First-principles data

formula & system & theory & remark & result \\
\hline
antiparallel bilayer of MoGe2N4 in AbBcBbA BaAcAaB stacking & stacking listed bottom to top, anions in uppercase & rev-vdW-DF2 & not checked against measurements & computed E_gap 0.91 eV \\
α-In2Se3-type AlGaS2Se monolayer, atomic planes S/Al/Se/Ga/S from bottom to top & relaxation started from the polar configuration with the tetrahedral metal site below the octahedral one & DFT (LDA) & not checked against measurements; another form is lower than the polar one & computed E_gap 0.87 eV \\
perovskite BaZrO3 with 1 La for Ba and 1 K for Ba in 8 formula units & lowest arrangement found, stress-free, space group P-4m2 & r2SCAN+rVV10 & not checked against measurements & computed E_gap 3.88 eV \\
layered hexagonal phase of AlN containing calcium at 8.33% and titanium at 8.33% of the cation sites, constrained to stay flat & in-plane lattice fixed to that of wurtzite (0001) at -2% biaxial strain, one Al40Ca4Ti4N48 special quasirandom structure & HSE06 on r2SCAN+rVV10 geometries & this method missed its lab check & computed E_gap (counting any defect levels) 2.26 eV \\
polar orthorhombic (Pca21) HfO2 with La on 6.25% of the cation sites and compensating vacancies on 1.56% of the O sites & Hf30La2O63 SQS (one configuration), (001) film strained biaxially by 0%, collective polarization reversal with role reversal of polar and spacer layers & HSE06 on r2SCAN+rVV10 geometries & - & computed E_gap (at the transition state) 4.84 eV \\
HfO2 + 3.12 at.% Si + 3.12 at.% Ti (cation basis), orthorhombic Pbca, antipolar & stress-free, Hf30SiTiO64 SQS supercell, one configuration & r2SCAN+rVV10 & not checked against measurements & computed E_gap (counting any defect levels) 3.35 eV \\
antiparallel bilayer of GaSe-type AlS on GaS in AbbA CbbC stacking & site order bottom to top, uppercase = anion, coherently strained layers & DFT (LDA) & not checked against measurements & computed E_gap 1.67 eV \\
layered hexagonal phase of GaN containing lithium at 12.5% and zirconium at 25% of the cation sites, constrained to stay flat & stress-free, Ga30Zr12Li6N48 SQS supercell, one configuration & HSE06 on r2SCAN+rVV10 geometries & this method missed its lab check & computed E_gap (counting any defect levels) 2.55 eV \\